Simulation summary

Compound & Symmetry & System & Method & Remark & Result & expt. \\
\hline
orthorhombic V$_{5}$Pd & Cmmm, orthorhombic & - & MS-B86bl & - & electronic density of states near the Fermi level (within about 0.2 eV) 0.923 states/eV per atom & - \\
SrPbO3 & C2/m & - & r²SCAN & - & hole effective mass (harmonic mean over directions) 1.779 mₑ; maximum zone-centre phonon frequency ω$_{max}$ of the modelled cell 601.1 1/cm & - \\
tetragonal Mg$_{2}$ZnO$_{3}$ & I4/mmm, tetragonal & - & PET-MAD-S 1.6 (machine-learned potential) & - & isotropic average of the lattice thermal conductivity tensor at room temperature 17.66 W/(m·K); in-plane (⊥ c) lattice thermal conductivity at room temperature 19.37 W/(m·K); Tr(κ$_{L}$)/3 at room temperature with zero isotopic mass variance 18.30 W/(m·K) & - \\
cubic LiNbOsSi & F$\bar{4}$3m, cubic & - & GGA-PBEsol & - & volume 13.6 Å3/atom & - \\
tetragonal NbIrCo$_{2}$ & P4/mmm, tetragonal & - & HSEsol & - & lowest optical phonon frequency at Γ (imaginary shown as negative) 161.2 1/cm & - \\
tetragonal Mo$_{3}$Au$_{2}$ & I4/mmm, tetragonal & - & mBEEF & - & electronic density of states near the Fermi level (within about 0.2 eV) 0.648 states/eV per atom & - \\
monoclinic CuIrS$_{2}$ & P2$_{1}$/m, monoclinic & - & r²SCAN & - & average bond length from Ir to its 6 closest atoms 2.375 Å & - \\
tetragonal PtSi & P4/nmm, tetragonal & - & GGA-PBEsol & - & c-axis resistivity scaling figure of merit (ρ$_{0λ}$) 21.49 10⁻¹⁶ Ω m² & - \\
rhombohedral CuGeAsTe & R3m, rhombohedral & - & GGA-PBEsol & - & stiffness matrix element C13 44.20 GPa; stiffness matrix element C33 108.4 GPa; stiffness matrix element C44 25.05 GPa; Hill-averaged Poisson ratio 0.367; polycrystalline longitudinal sound velocity 3.923 km s⁻¹; transverse elastic wave velocity in the polycrystal 1.797 km s⁻¹ & - \\
hexagonal AlSb & P6$_{3}$/mmc, hexagonal & - & HSE & - & calculated VBM–CBM gap 0.00 eV & AlSb (zincblende, F-43m): band gap = 1.62 eV \\
hexagonal KGaSi & P6$_{3}$/mmc, hexagonal & - & HSE & - & calculated VBM–CBM gap 0.74 eV & - \\
tetragonal Zr$_{4}$CuAg & P4/mmm, tetragonal & - & LAK & - & electronic density of states near the Fermi level (within about 0.2 eV) 0.553 states/eV per atom & - \\
hexagonal diamond Si & P63/mmc & +2% biaxial strain in the (11-20) plane, other dimensions held & GGA-PBEsol & - & lowest optical phonon frequency at Γ (imaginary shown as negative) 102.8 1/cm & - \\
orthorhombic SiH$_{3}$Cl & Cmc2$_{1}$, orthorhombic & under an applied pressure of 4 GPa & PBEsol+D3 & - & calculated minimum vertical band gap 4.686 eV & - \\
β-MoB & Cmcm & +1% biaxial strain in the (010) plane, other dimensions held & GGA-PBEsol & - & calculated VBM–CBM gap 0.00 eV & unstrained MoB (β, Cmcm): band gap = 0 eV (metallic, no gap) \\
C14 Be$_{2}$Mo & P6$_{3}$/mmc, hexagonal & - & LDA & - & electronic density of states near the Fermi level (within about 0.4 eV) 0.302 states/eV per atom & - \\
trigonal NaLiZrF$_{6}$ & P312, trigonal & - & AM05 & - & calculated VBM–CBM gap 6.93 eV & - \\
trigonal Cs$_{3}$H$_{2}$Br & P$\bar{3}$m1, trigonal & - & MACE-MPA-0 (machine-learned potential) & - & volume 37.4 Å3/atom & - \\
monoclinic NiAgCu$_{3}$Al$_{2}$ & Cm, monoclinic & - & BEEF-vdW & doubtful: it relaxed to a cell whose proportions differ from the given one's by over 8% & volume 13.6 Å3/atom & - \\
tetragonal LaCo$_{2}$B$_{2}$ & I4/mmm, tetragonal & under an applied pressure of 3 GPa & r²SCAN & - & unit-cell parameter a 3.562 Å; c 10.18 Å; theoretical density 7.156 g/cm³; average nearest-neighbour interatomic distance 2.183 Å; minimum distance from Co to its nearest neighbors 1.967 Å; largest Co–ligand distance in the first coordination shell 1.967 Å & LaCo2B2 (ThCr2Si2 type, I4/mmm) at ambient pressure: a = 3.61, c = 10.2 Å (polycrystal, powder X-ray diffraction) \\
trigonal InGa$_{5}$P$_{6}$ & P31m, trigonal & - & GGA-PBEsol & - & calculated minimum vertical band gap 1.173 eV & - \\
orthorhombic TiW$_{2}$C$_{2}$ & Immm, orthorhombic & - & r2SCAN+rVV10 & - & enthalpy of formation -0.37 eV per atom & - \\
tetragonal V$_{2}$NiSi & P4/mmm, tetragonal & - & HISS & - & volume 11.8 Å3/atom & - \\
hexagonal Zr$_{3}$Ti$_{3}$Sn$_{2}$P & P$\bar{6}$2m, hexagonal & lattice parameters set to Zr$_{3}$Ti$_{3}$Ge$_{2}$P values & r2SCAN+SOC & - & electronic density of states near the Fermi level (within about 0.2 eV) 0.309 states/eV per atom & - \\